Calculated properties

compound	space group	theory	result
PaHSeI	R3m, no. 160	r2SCAN+rVV10	atomic volume 24.7 Å³ per atom
Pd3CrS4	P-43m, no. 215	r2SCAN	D(EF) 0.65 per eV per atom